When monoclinic Pd8AuBi2 [C2/m, monoclinic] is calculated with r²SCAN, the ωp is 3.54 eV, the rms band velocity at the Fermi level is 4.32 ×10⁵ m/s, the product of resistivity and mean free path is 18.3 ×10⁻¹⁶ Ω m², the plasma frequency along the direction where it is lowest is 3.13 eV, the highest plasma frequency ωp in any direction is 3.75 eV and the ρ × λ (best axis) is 16.4 ×10⁻¹⁶ Ω m².

We ran r²SCAN on trigonal Sr3Ni2Zn2P4 [P-3m1, trigonal] and found that its ωp is 3.10 eV, its rms band velocity at the Fermi level is 4.42 ×10⁵ m/s, its product of resistivity and mean free path is 26.9 ×10⁻¹⁶ Ω m², its plasma frequency along the direction where it is lowest is 0.11 eV, its highest plasma frequency ωp in any direction is 3.80 eV and its ρ × λ (best axis) is 17.9 ×10⁻¹⁶ Ω m².

When tetragonal Ta2CrRh [P4/mmm, tetragonal] is calculated with r²SCAN, the ωp is 4.77 eV, the rms band velocity at the Fermi level is 4.25 ×10⁵ m/s, the product of resistivity and mean free path is 9.67 ×10⁻¹⁶ Ω m², the plasma frequency along the direction where it is lowest is 4.20 eV, the highest plasma frequency ωp in any direction is 5.03 eV and the ρ × λ (best axis) is 8.58 ×10⁻¹⁶ Ω m².

When rhombohedral Gd7O12 [R-3, rhombohedral] is calculated with r²SCAN, the ωp is 1.06 eV, the rms band velocity at the Fermi level is 1.09 ×10⁵ m/s, the product of resistivity and mean free path is 51.3 ×10⁻¹⁶ Ω m², the plasma frequency along the direction where it is lowest is 1.06 eV, the highest plasma frequency ωp in any direction is 1.06 eV and the ρ × λ (best axis) is 50.8 ×10⁻¹⁶ Ω m².

We ran r²SCAN on hexagonal WIrB4 [P-6m2, hexagonal] and found that its ωp is 4.78 eV, its rms band velocity at the Fermi level is 5.20 ×10⁵ m/s, its product of resistivity and mean free path is 11.6 ×10⁻¹⁶ Ω m², its plasma frequency along the direction where it is lowest is 3.58 eV, its highest plasma frequency ωp in any direction is 6.55 eV and its ρ × λ (best axis) is 6.97 ×10⁻¹⁶ Ω m².

We ran r²SCAN on monoclinic NiPt5Zn6 [P2/m, monoclinic] and found that its ωp is 6.73 eV, its rms band velocity at the Fermi level is 10.0 ×10⁵ m/s, its product of resistivity and mean free path is 11.7 ×10⁻¹⁶ Ω m², its plasma frequency along the direction where it is lowest is 5.98 eV, its highest plasma frequency ωp in any direction is 7.98 eV and its ρ × λ (best axis) is 8.59 ×10⁻¹⁶ Ω m².

We ran r²SCAN on PrCoIn5 [P4/mmm] and found that its ωp is 4.10 eV, its rms band velocity at the Fermi level is 6.86 ×10⁵ m/s, its product of resistivity and mean free path is 20.5 ×10⁻¹⁶ Ω m², its plasma frequency along the direction where it is lowest is 3.25 eV, its highest plasma frequency ωp in any direction is 4.47 eV and its ρ × λ (best axis) is 17.5 ×10⁻¹⁶ Ω m².

When trigonal Sr3ScNb2O9 [P-3m1, trigonal] is calculated with r²SCAN, the ωp is 2.86 eV, the rms band velocity at the Fermi level is 4.33 ×10⁵ m/s, the product of resistivity and mean free path is 26.1 ×10⁻¹⁶ Ω m², the plasma frequency along the direction where it is lowest is 2.75 eV, the highest plasma frequency ωp in any direction is 2.92 eV and the ρ × λ (best axis) is 25.6 ×10⁻¹⁶ Ω m².

We ran r²SCAN on orthorhombic Ba3GaGe3 [Imm2, orthorhombic] and found that its ωp is 2.54 eV, its rms band velocity at the Fermi level is 4.52 ×10⁵ m/s, its product of resistivity and mean free path is 35.7 ×10⁻¹⁶ Ω m², its plasma frequency along the direction where it is lowest is 0.83 eV, its highest plasma frequency ωp in any direction is 3.81 eV and its ρ × λ (best axis) is 16.1 ×10⁻¹⁶ Ω m².

When orthorhombic URuH5 [Immm, orthorhombic] is calculated with r²SCAN, the ωp is 2.99 eV, the rms band velocity at the Fermi level is 2.92 ×10⁵ m/s, the product of resistivity and mean free path is 21.4 ×10⁻¹⁶ Ω m², the plasma frequency along the direction where it is lowest is 0.36 eV, the highest plasma frequency ωp in any direction is 4.66 eV and the ρ × λ (best axis) is 11.2 ×10⁻¹⁶ Ω m².

We ran r²SCAN on tetragonal dizirconium carbide [P4_2/mnm, tetragonal] and found that its ωp is 3.99 eV, its rms band velocity at the Fermi level is 4.08 ×10⁵ m/s, its product of resistivity and mean free path is 13.3 ×10⁻¹⁶ Ω m², its plasma frequency along the direction where it is lowest is 3.76 eV, its highest plasma frequency ωp in any direction is 4.41 eV and its ρ × λ (best axis) is 11.0 ×10⁻¹⁶ Ω m².

We ran r²SCAN+rVV10 on monoclinic Ge3SbSe6 [P2_1/m, monoclinic] and found that its ωp is 1.32 eV, its rms band velocity at the Fermi level is 2.92 ×10⁵ m/s, its product of resistivity and mean free path is 92.0 ×10⁻¹⁶ Ω m², its plasma frequency along the direction where it is lowest is 0.35 eV, its highest plasma frequency ωp in any direction is 2.11 eV and its ρ × λ (best axis) is 36.1 ×10⁻¹⁶ Ω m².